First-principles data

bare Mo(110) versus α-cristobalite SiO2(101) with 4.9 Si-H per nm², initial uptake of MoCl5 after the inhibitor aniline (100 Pa; a full layer wherever it stays), precursor pressure at the surface 10 Pa
functional: transition-state theory on optB88-vdW//r2SCAN+rVV10 (no better than guessing on published processes)
remark: r2SCAN+rVV10 missed its lab check on sticking probabilities; first steps on ideal surfaces, not a film's selectivity; the limits are for a further step that takes 1 s or no time; this approach missed its lab check on selectivity
lower limit of log10 of the uptake rate on Mo(110) over that on H-terminated cristobalite (250 °C): 8.5
lower limit of log10 of the uptake rate on Mo(110) over that on H-terminated cristobalite (400 °C): 6.2
lower limit of log10 of the uptake rate on Mo(110) over that on H-terminated cristobalite (550 °C): 5.1
upper limit of log10 of the uptake rate on Mo(110) over that on H-terminated cristobalite (250 °C): 13.1
upper limit of log10 of the uptake rate on Mo(110) over that on H-terminated cristobalite (400 °C): 11.3
upper limit of log10 of the uptake rate on Mo(110) over that on H-terminated cristobalite (550 °C): 8.0